Computed values

| Formula | Space group | Theory | Result |
|---|---|---|---|
| Mg₈PtGe₂ | C2/m, No. 12 | r²SCAN | 450 nm reflectance 67 %; 550 nm reflectance 62 %; 633 nm reflectance 59 %; 650 nm reflectance 59 % |
| Sc₃ZrS₄ | P2/c, No. 13 | r²SCAN | unscreened intraband plasma energy 4.87 eV; minimum unscreened plasma energy over polarizations 4.15 eV; energy of the lowest plasmon mode 3.03 eV; transparency bandwidth above the plasmon resonance 0.06 eV; localized surface plasmon resonance quality factor −ε1/ε2 at 633 nm 2.2; solar absorptance of an opaque sample 25 % |